## orthorhombic CNTaTi₃ [Amm2]
optB88-vdW results
electronic density of states near the Fermi level (within about 0.2 eV): 0.449 states/eV per atom

## Ir7In [Fm-3m]
SG4 results
remark: doubtful
electronic density of states near the Fermi level (within about 0.2 eV): 0.757 states/eV per atom

## orthorhombic CoFe₅Pd₃Pt [Pmm2]
GGA-PBEsol results
electronic density of states near the Fermi level (within about 0.2 eV): 0.762 states/eV per atom
spin polarization ratio near the Fermi energy: -57.42 %
maximum local spin moment: 2.970 Bohr magnetons

## tetragonal CdHg₂MgS₄ [P4mm]
GGA-PBEsol results
electronic density of states near the Fermi level (within about 0.2 eV): 0.255 states/eV per atom